DFT results

AlAg (space group P4/mmm) by EAM (force field) -> ΔH_mix from the Fm-3m end members Al and Ag -38.34 meV per atom